Calculated properties

Mg2Cr2O7 (C2/m), (110) facet, 4.9 Å film by HSE06 (remark: doubtful: the run may have ended in a false, metastable or unconverged electronic or spin state) => CBM depth below vacuum 5.8 eV
B5P2AsSb2 (C2), (100) surface, 15.3 Å film by rVV10 => CBM depth below vacuum 4.5 eV
Hg4ZnSe2Te3 (Imm2), (100) facet, 6.6 Å film by PBEsol+D3 => CBM depth below vacuum 3.9 eV
Cd2HgS2Se (Imm2), (010) facet, 4.2 Å film by r2SCAN => CBM depth below vacuum 3.9 eV
SrYCuS3 (P2_1/m), (010) facet, 7.7 Å film by HSE06 => CBM depth below vacuum 2.6 eV
BaBi2O4 (C2/m), nanosheet, 1 layer by HSE06+D3(BJ) => CBM depth below vacuum 1.1 eV
BaPdO3 (C2/m), (100) facet, 14.6 Å film by PBEsol => CBM depth below vacuum 2.4 eV
SrAuP (P2_13), (110) facet, 9.3 Å film by PBEsol+D3 => CBM depth below vacuum 1.5 eV
Al6AsSb5 (C2), (100) surface, 6.4 Å film by LDA => CBM depth below vacuum 5.1 eV
lithium niobate-type magnesium titanate, (11-20) facet, 5.1 Å film by LDA => CBM depth below vacuum 3.6 eV
BiAs3S6 (P2_1/m), nanosheet, 2 layers by rVV10 => CBM depth below vacuum 4.6 eV
BaBi2O6 (P-31m), (10-11) facet, 14.8 Å film by r²SCAN+rVV10 => CBM depth below vacuum 5.3 eV
In7GaSe5S3, sheet by EV93 (remark: doubtful) => CBM depth below vacuum 3.7 eV
K2LiInAs2 (Cmce), (110) facet, 9.9 Å film by r2SCAN => CBM depth below vacuum 2.5 eV
BiSbTe2Se, neutral Te-on-Se antisite (next to 3 Sb) in a sheet, 20-atom cell by r2SCAN (remark: doubtful) => CBM depth below vacuum 4.4 eV
strontium hydride fluoride (SrHF) (P4/nmm), (101) facet, 13.3 Å film by PBEsol => CBM depth below vacuum 1.7 eV
Ga4AlSb5 (I-4m2), (100) facet, 6.5 Å film by r2SCAN => CBM depth below vacuum 4.6 eV
cadmium sulfide (CdS) (R3m), (11-20) facet, 8.2 Å film by LDA => CBM depth below vacuum 4.6 eV [experiment: CdS (P63mc): electron affinity 4.5 eV]
Hf3TiS4Se4, Te-on-S substitution (TeS) (site 4 of 4) in a sheet, 1 in 12 by r²SCAN+rVV10 => CBM depth below vacuum 5.4 eV
BaIrSbO6 (P312), (11-20) surface, 5.3 Å film by PBEsol => CBM depth below vacuum 4.7 eV
Zr4S7Se (Cm), nanosheet, 2 layers by LDA => CBM depth below vacuum 5.6 eV
Ga3NPSb (Cm), (010) facet, 3.7 Å film by HSE06 => CBM depth below vacuum 3.4 eV
Cd3HgO4 (Pmn2_1), (110) facet, 9.6 Å film by r2SCAN => CBM depth below vacuum 5.3 eV
tellurium disulfide (TeS2) (C2), nanosheet, 1 layer by TASK => CBM depth below vacuum 3.2 eV